| crystal | symmetry | system | theory | surface energy [J/m2] |
|---|---|---|---|---|
| Nb9PdAs7 | P-6 | (21-30) surface | r²SCAN | 1.80 |